When N at an interstitial site (N_{i}) in alpha-quartz SiO2 (net charge +1 e) is calculated with r²SCAN (remark: such values missed their lab check), the O 1s BE shift vs. the defect-free crystal in the initial-state approximation (single atom 3.1 Å from the defect centre, 3rd highest in value of 4 environments at this distance) is 0.78 eV, the initial-state O 1s core-level shift (ΔBE) from pristine bulk for one atom in the shell 3.1 Å from the defect center, ranked 2nd of the shell's 4 site classes by decreasing value is 0.84 eV, the initial-state O 1s core-level binding energy shift relative to pristine bulk, averaged over 2 atoms at 3.1 Å from the defect center (highest value among 4 inequivalent site types at that distance) is 1.44 eV and the O 1s binding energy shift relative to defect-free bulk in the initial-state approximation (single atom 3.3 Å from the defect centre) is 1.37 eV.
We ran HSE06 on r²SCAN geometries on an O atom (bonded to 2 In and 1 Zn; to 2 In, 1 Ga and 1 Zn without the defect; 3.66 Å from the defect) at interstitial H (charge -1; as a hydroxyl; nearest metals Ga at 2.4 Å, In at 2.6 Å, Ga at 2.7 Å, Zn at 2.8 Å and In at 3.3 Å) in a-InGaZnO4 (remark: such values missed their lab check; a learned potential made the glass; it may ionize in a larger cell; metals trap two of the electrons, and in HSE06 such forms are almost never as stable as charge +1) and found that its ¹⁷O NMR quadrupolar coupling parameter C_Q is 4.55 MHz.
When a surface Ru atom (bonded to 12 Ru; 3.2 Å below the surface's top heavy atom; one of 16 alike) of Ru(0001) surface with a 1/4 ML p(2×2) oxygen adlayer in hcp hollow sites is calculated with r²SCAN+rVV10, the Ru-Ru bond length (min) is 2.55 angstrom and the Ru-Ru bond length (max) is 2.75 angstrom.
When the reaction O-H* + PH2(tBu) → O-PH(tBu)* + H2 (PH2(tBu) = (tert-butyl)phosphine) on amorphous HfO2 with 6.7 OH/nm² (1.19 nm² supercell, gas pressure 10 Pa) is calculated with transition-state theory on rev-vdW-DF2//r²SCAN+rVV10 (remark: this method missed its lab check on sticking probabilities; one patch of a glass that a learned potential made; other bonds change too; with estimated vibrations), the Arrhenius parameter Ea for the rate constant from the adsorbed state at 250 °C is 2.07 eV, the log10 of the forward rate constant from the adsorbed state (s⁻¹) at 250 °C is -8.3, the log10(k_−1/s⁻¹) for the reverse step at 250 °C is 7.8 and the log10 of the fraction of impinging molecules that react at 250 °C is -18.0.
We ran collision-limit rate theory on ωB97M-V//ωB97X-D3(BJ) on the gas-phase protolysis Cu(acac)2 + CH3OH → Cu(CH3O)(acac) + Hacac (Hacac: acetylacetone (enol), acac: acetylacetonate) (remark: this method missed its lab check on rates; no saddle was found, and the real rate may be far lower) and found that its log10 of an upper bound on the fraction of collisions that lead to reaction at 100 °C in the high-pressure limit is -12.4, its log10 of an upper bound on the fraction of collisions that lead to reaction at 200 °C in the high-pressure limit is -9.4, its log10 of an upper bound on the fraction of collisions that lead to reaction at 300 °C in the high-pressure limit is -7.4 and its log10 of an upper bound on the fraction of collisions that lead to reaction at 400 °C in the high-pressure limit is -6.0.